formula, space group, system, method, mean nearest-neighbour (NN) spacing [angstrom], film thickness measured between the outermost atomic centers [angstrom], shortest interatomic contact [angstrom]
(010) SnGe₂Te₃ surface, Cm, 4.3 Å thick, GGA-PBE, 2.833, 2.237, 2.793